Computed values

[r2SCAN-D4/SMD//B3LYP-D4] the aqueous cleavage of the Si-O bond of Si(CH3)(OH)2-OSiH3 (a cluster model of a low-k organosilicate) by HF with HCl, 3 further explicit waters, etchant at 1 mol/L, its parts already together, associative path (remark: this method missed its lab check): relative Gibbs energy of the pre-reactive complex (25 °C, separated reactants as zero) = 11.1 kJ/mol, free energy of TS1 with respect to the isolated reactants at 25 °C (Si–F formation with 2 H transfers) = 59.4 kJ/mol, ΔG of the first intermediate (adduct) vs. separated reactants at 25 °C = 29.9 kJ/mol, ΔG(separated reactants → TS2) at 25 °C (H transfer) = 54.8 kJ/mol, relative free energy at 25 °C of the adduct formed as the second intermediate, with the sum of the isolated reactants set to zero = 47.9 kJ/mol, free energy of the third transition state (Si-O bond breaking with hydrogen transfer) with respect to the isolated reactants at 25 °C = 54.6 kJ/mol
[HSE06 (relaxed in HSE06)] O at an interstitial site in a-InGaZnO₄, at a site where it rests at charge 0 as a peroxide ion, with O bonded to Ga at 1.91 Å, In at 2.13 Å, and O bonded to In at 2.19 Å, In at 2.33 Å (remark: a learned potential made the glass; not checked against measurements, and a related check on crystals missed; one site in one model): trap depth E_c − E_t (1−/0) = 0.70 eV, trap level E_t − E_v (1−/0) = 1.93 eV
[r2SCAN+rVV10] Ru(0001) (clean surface), surface Ru atom (bonded to 9 Ru, and to C of the adsorbate; level with the adsorbate-free surface's top heavy atom; one of 2 alike) beside reacted W(CO)6 (split into C5O5W (on Ru) and CO (on Ru)), coverage 0.99 per nm² (remark: other products may be lower): min. Ru-Ru bond distance = 2.57 Å, d_max(Ru–Ru) = 2.80 Å, Ru(surface)-C(adsorbate) bond distance = 2.22 Å
[B3LYP-D4/C-PCM] the second transition state in the aqueous oxidation of the Ge-Ge bond of GeH(GeH3)(OH)-GeH3 (a cluster model of germanium) by H2O2, 3 further explicit waters, etchant at 1 mol/L, multistep oxidation; at this point: Ge-O forms, Ge-Ge breaks and O-O breaks: Ge–Ge distance to the leaving group = 2.540 Å, imaginary-mode frequency ν_i (magnitude) = 493 cm⁻¹
[r2SCAN ΔSCF on r2SCAN+rVV10 geometries] amorphous SiO₂ surface at a coverage of 4.1 OH per nm², S atom (in a molecule with no bond to the surface; bonded to H and C; accepting an H bond from O, donating an H bond to O) of intact adsorbed PhSH, coverage 0.69 per nm² (remark: its lab check passed, but had no case like this; one small patch, and a learned potential made the glass; the surface is metastable, as it has a lower form): S 2p3/2 binding energy (referenced to the vacuum level of the adsorbate-free surface, calibrated to one measured line) = 169.08 eV
[r2SCAN+rVV10//rev-vdW-DF2] dissociation of adsorbed SiClF into adsorbed SiF and adsorbed Cl on the Si-terminated (021) surface of C49-TiSi₂ (indexed with a < c < b) (remark: not checked against measurements): ΔE of reaction with adsorbates at infinite separation = -0.59 eV
[DD-RSH-CAM] 3C-gallium(III) phosphide, B_P defect (remark: may be too deep): trap level E_t − E_v (1−/0) = 0.35 eV, trap depth E_c − E_t (1−/0) = 1.96 eV, trap level E_t − E_v (2−/1−) = 0.75 eV, trap depth E_c − E_t (2−/1−) = 1.56 eV
[rev-vdW-DF2//r2SCAN+rVV10] adsorbate-free Si₀.₇₅Ge₀.₂₅(001)-(2×1), reaction SiH2Cl2(g) → SiHCl2* + H* (dissociative adsorption) at the two atoms of one dimer (bare Si and bare Si), 2.41 nm² cell (remark: not checked against measurements; one random arrangement of the alloy): binding energy before reaction (negative if bound) = -0.44 eV, energy of the product relative to the separated reactants = -2.13 eV